DFT results

Within TM, CNb₂SSe (P3m1, no. 156) is found to have a density of states within about 0.4 eV of the Fermi level of 0.270 states/eV per atom.